DFT results

[DFT (PBE)] Hf2Si2PI in P4mm: C44 = 33.90 GPa
[DFT (PBE)] Pb2TiSnO6 in Amm2: average volume per atom = 13.9 A^3/atom